{"compound": "thermal Rh ALD (precursor: Rh(C2H4)2(acac), reactant: H2, substrate: Rh(111))", "system": "doses: 10 Pa for 2 s then 100 Pa for 10 s, with 5 s purges, acac: acetylacetonate", "method": "a mean-field microkinetic model on r2SCAN+rVV10//rev-vdW-DF2 (worse than guessing on published processes)", "remark": "this model missed its lab check; the model has no sink for the precursor's carbon, so any that stays limits growth; the slab's lower magnetic state isn't used; self-limited growth", "net growth per cycle of rhodium at a deposition temperature of 200 °C [atoms/nm²]": 1.6, "net growth per cycle of rhodium at a deposition temperature of 300 °C [atoms/nm²]": 2.0, "net growth per cycle of rhodium at a deposition temperature of 400 °C [atoms/nm²]": 2.7}
{"compound": "CpRh(C2H4)2/purge/SiH3CH3/purge sequence for thermal RhSi ALD on MnP-structured RhSi(011) with Si termination (cell axes b < a < c)", "system": "doses: 10 Pa for 2 s then 100 Pa for 10 s, with 5 s purges", "method": "a mean-field microkinetic model on rev-vdW-DF2 (worse than guessing on published processes)", "remark": "this model missed its lab check; the model has no sink for the precursor's carbon, so any that stays limits growth; self-limited growth, with solid C favoured", "net growth per cycle of rhodium at a deposition temperature of 300 °C [atoms/nm²]": 1.5, "net growth per cycle of silicon at a deposition temperature of 300 °C [atoms/nm²]": 2.0, "net growth per cycle of rhodium at a deposition temperature of 400 °C [atoms/nm²]": 3.6, "net growth per cycle of silicon at a deposition temperature of 400 °C [atoms/nm²]": 4.8}